| Formula | Space group | Method | Heat of formation [eV atom⁻¹] | experiment |
|---|---|---|---|---|
| ordered Mg0.5Zn0.5Lu | P4/mmm | MACE-MPA-0 (machine-learned potential) | -0.20 | - |
| CuAlS2 | P6_3/mmc | mBEEF | -0.82 | - |
| ThCr2Si2-type SrCo2Si2 | - | r2SCAN meta-GGA | -0.47 | - |
| CsMgZn3P3 | Pmm2 | DFT (PBEsol) | -0.40 | - |
| scheelite-type CaSeO4 | - | r2SCAN meta-GGA | -1.84 | CaSeO4 (phase not stated): formation enthalpy -265.25 kcal/mol (298 K) |
| InBAl2Sb4 | I-4 | PET-OMat-S (machine-learned potential) | 0.08 | - |
| Cd5Sn3Se8 | R-3m | PET-OMat-S (machine-learned potential) | -0.46 | - |
| CuFe2IO6 | R3 | r2SCAN meta-GGA | -0.90 | - |